Computed values

| Compound | Symmetry | Case | Method | Result |
|---|---|---|---|---|
| SrEuAl8 | Cmmm | -1.5% biaxial strain in the (001) plane | DFT-PBE | highest spin moment of any atom 6.542 μB; E(ε) − E(0) 3.661 meV per atom; direction-averaged in-plane stress σip (positive for tension) -1.824 GPa |
| Na3Ag2NiO4 | Pmn2_1 | - | DFT-r2SCAN | highest spin moment of any atom 1.870 μB |
| Ti9MnO20 | C2/m | - | DFT-r2SCAN | highest spin moment of any atom 2.850 μB |
| KFe2O3 | C2/m | - | DFT-r2SCAN | highest spin moment of any atom 4.100 μB |
| SmBCO | Pmmm | - | DFT-HSE06 | highest spin moment of any atom 4.921 μB |
| Cr3CoO6 | Pc | - | PBE+U | highest spin moment of any atom 2.940 μB |
| Rb2Mn2NiO4 | C2/c | - | DFT-r2SCAN | highest spin moment of any atom 4.360 μB |
| NaCrSiO4 | P2_13 | - | PBE+U | highest spin moment of any atom 2.860 μB |
| MnSnSe3 | R3 | -2% uniaxial strain along [0001] | DFT-HSE06 | highest spin moment of any atom 4.365 μB |
| Fe3AsO7 | R3m | spins ferromagnetic | DFT-PBE | highest spin moment of any atom 4.030 μB |
| BaMn9Sn4 | I4/mcm | - | DFT-PBE | highest spin moment of any atom 2.960 μB |
| SrV2F8 | C2/m | - | DFT-r2SCAN | highest spin moment of any atom 1.890 μB |